r2SCAN+rVV10 predicts that the etch step (*Si)2GeCl2 + HCl(g) → (*Si)GeCl3 + *SiH (HCl breaking the Ge-Si back bond; once the site has reacted with 1 HCl) on Si0.5Ge0.5(100)-(2×1), with one Cl on each dimer atom (at the Ge that starts bonded to Cl at 2.17, Cl at 2.19, Si at 2.41 and Si at 2.43 Å, whose 2.43 Å bond breaks, 1.22 nm² cell) (remark: includes the strain of a crowded layer; one random arrangement of the alloy) has an out-of-plane dipole change per cell at the transition state (relative to the surface before reaction, positive outwards) of 0.10 e Å, a Hirshfeld charge on the reacting Si atom at the transition state of -0.05 e, a Hirshfeld charge on the reacting Ge atom at the transition state of 0.27 e, a Hirshfeld charge on the reacting Cl atom at the transition state of 0.02 e, a Hirshfeld charge on the reacting H atom at the transition state of 0.02 e and a change in surface-normal dipole per cell with products adsorbed vs. the pre-reaction surface (outward positive) of 0.01 e Å.
r2SCAN+rVV10 gives the reaction GeCl3* + H* → GeCl2* + HCl(g) (elimination from an adsorbed fragment; the group's Cl leaves with the other site's H) at the two atoms of one dimer (Si-GeCl3 and Si-H) on otherwise H-terminated Si(001)-(2×1) (lateral cell size 2.36 nm²) (remark: the path's product lies well above the lowest) a net change over the step in the simulation cell's out-of-plane dipole (positive outwards, initial surface to final surface, any gas-phase product removed) of 0.36 e Å.
r2SCAN+rVV10 predicts that the reaction Al-O-H* + SiH(NMe2)3 → Al-O-SiH(NMe2)2* + HNMe2 (next cycle's ligand exchange; following O-H* + AlMe3 → O-AlMe2* + CH4 and then O-AlMe2* + H2O → O-AlMe(OH)* + CH4 and then O-AlMe(OH)* + H2O → O-Al(OH)2* + CH4; the grafted Al is bonded to one O and one OH of the surface) on α-cristobalite SiO2(101) with 4.9 single silanols per nm² (1.63 nm² cell) (remark: the starting surface has a lower form) has a net change over the step in the simulation cell's out-of-plane dipole (positive outwards, initial surface to final surface, any gas-phase product removed) of -0.05 e Å.
r2SCAN+rVV10 predicts that the etch step (*Ge)GeH(OH)2 → *GeH + Ge(OH)2(g) (Ge(OH)2 leaving) on H-terminated Ge(111) (one H per surface Ge atom) (1.25 nm² slab model) has an out-of-plane dipole change per cell at the transition state (relative to the surface before reaction, positive outwards) of -0.14 e Å, a Hirshfeld charge on the reacting H atom at the transition state of -0.09 e and a change in perpendicular dipole moment per cell from the starting surface to the end of the step (positive towards the vacuum, any evolved gas removed) of 0.03 e Å.
r2SCAN+rVV10 predicts that the etch step *Zn + *OH + HF(g) + NH3(g) → *Zn-F + H2O(g) + NH3(g) (HF turning OH into H2O, with NH3 as the proton's relay) on hydroxylated wurtzite ZnO(0001), with 5.6 bridging OH per nm² (1.08 nm² cell) (remark: the polar slab has an unscreened field) has a change in perpendicular dipole moment per cell from the starting surface to the end of the step (positive towards the vacuum, any evolved gas removed) of -0.79 e Å.